compound, system, method, hole effective mass (harmonic mean over directions) [m₀]
HfS2, sheet, PBE+D3(BJ), 0.252